r²SCAN+rVV10 gives the reaction Al-O + H2 → Al-H + H-O of one molecule with one Al-O bond in non-crystalline HfAl2O5 (at one 1.82 Å bond picked as typical, with the attacked Al bonded to 5 O, and the leaving O to 3 Al at angles of 98° and 132° to the bond) (remark: a learned potential made the glass; the attacked bond doesn't fully break) a calculated band gap Eg at Γ for the transition structure of 4.37 eV and a calculated Γ-point electronic gap of the cell in the reaction's final state of 4.38 eV. r²SCAN+rVV10 gives the reaction Si-Si + H2 → Si-H + H-Si of one molecule with one Si-Si bond in amorphous SiO_x network with stoichiometry x = 1.75 (represented by Si40O70) (at one 2.37 Å bond picked for a low transition state and for a low product, with the attacked Si bonded to 3 O and 1 Si, and the leaving Si to 3 O and 1 Si at angles of 107°, 110° and 112° to the bond) (remark: the glass is a bond-switching model) a calculated zone-centre energy gap of the cell prior to the molecule's arrival of 4.81 eV, a calculated cell bandgap at the Γ point with the molecule adjacent, prior to reaction of 4.82 eV, a calculated band gap Eg at Γ for the transition structure of 4.27 eV and a calculated Γ-point electronic gap of the cell in the reaction's final state of 4.87 eV. PBE0-D3(BJ) on r²SCAN+rVV10 geometries gives the reaction Si-N + HBr → Si-Br + H-N of one molecule with one Si-N bond in non-crystalline Si4O5N2 (at one 1.73 Å bond picked as typical, with the attacked Si bonded to 2 O and 2 N, and the leaving N to 3 Si at angles of 107° and 129° to the bond) (remark: a learned potential made the glass; the attacked bond doesn't fully break) a calculated Γ-point electronic gap of the cell in the reaction's final state of 5.43 eV. PBE0-D3(BJ) on r²SCAN+rVV10 geometries gives the reaction Si-N + H2 → Si-H + H-N of one molecule with one Si-N bond in a-SiCN:H (21 at.% H, Si46N32C26H28) (at one 1.94 Å bond picked for a low transition state, with the attacked Si bonded to 2 N and 2 C, and the leaving N to 3 Si at angles of 103° and 144° to the bond) (remark: the glass is a bond-switching model; this glass's gap and easiest reactions may be those of defects) a calculated zone-centre energy gap of the cell prior to the molecule's arrival of 3.19 eV, a calculated cell bandgap at the Γ point with the molecule adjacent, prior to reaction of 3.07 eV, a calculated band gap Eg at Γ for the transition structure of 3.16 eV and a calculated Γ-point electronic gap of the cell in the reaction's final state of 3.27 eV. PBE0-D3(BJ) on r²SCAN+rVV10 geometries gives the reaction Mg-O + HCl → Mg-Cl + H-O of one molecule with one Mg-O bond in non-crystalline MgSiO3 (at one 1.88 Å bond picked for a low product, with the attacked Mg bonded to 4 O, and the leaving O to 1 Si and 2 Mg at angles of 118° and 119° to the bond) (remark: a learned potential made the glass) a calculated zone-centre energy gap of the cell prior to the molecule's arrival of 6.18 eV. PBE0-D3(BJ) on r²SCAN+rVV10 geometries gives the reaction C=C + HBr → C(Br)-CH of one molecule with one C=C bond in amorphous hydrogenated carbon (a-C:H) containing 36 at.% hydrogen (C96H54 model) (at one 1.34 Å bond picked as typical, with the attacked C bonded to 1 H and 2 C, and the double bond's other C to 3 C at angles of 113° and 127° to the bond) (remark: the glass is a bond-switching model; the highest of 2 saddles) a calculated band gap Eg at Γ for the transition structure of 2.66 eV. PBE0-D3(BJ) on r²SCAN+rVV10 geometries gives the reaction Ta-N + HBr → Ta-Br + H-N of one molecule with one Ta-N bond in amorphous Ta3N5 (at one 2 Å bond picked for a low transition state, with the attacked Ta bonded to 5 N, and the leaving N to 3 Ta at angles of 113° and 137° to the bond) (remark: a learned potential made the glass; the molecule splits at another bond first; the attacked bond doesn't fully break) a calculated Γ-point electronic gap of the cell in the reaction's final state of 2.96 eV. PBE0-D3(BJ) on r²SCAN+rVV10 geometries predicts that the reaction Zr-O + CH3OH → Zr-OCH3 + H-O of one molecule with one Zr-O bond in non-crystalline ZrO2 (at one 2.05 Å bond picked as typical, with the attacked Zr bonded to 6 O, and the leaving O to 3 Zr at angles of 99° and 125° to the bond) (remark: a learned potential made the glass) has a calculated zone-centre energy gap of the cell prior to the molecule's arrival of 5.81 eV.